Calculated properties

| Crystal | System | Theory | Remark | Lowest stable charge state [e] |
|---|---|---|---|---|
| zinc-blende InP | O–Se complex (O_P–Se_P) | HSE | the host may rearrange around O_P–Se_P(0); shallow levels aren't counted | 0 |